The reaction SiH3* + H* → SiH2* + H2(g) (elimination from an adsorbed fragment; the group's H leaves with the other site's H) at two bonded surface atoms (Si-SiH3 and Si-H) on H-terminated Si(110) except at the reaction site (1.25 nm² slab cell) was studied in HSE06-D3(BJ)//r²SCAN+rVV10 (remark: not checked against measurements; the path's product lies well above the lowest), where its backward barrier from the adsorbed products equals 0.16 eV.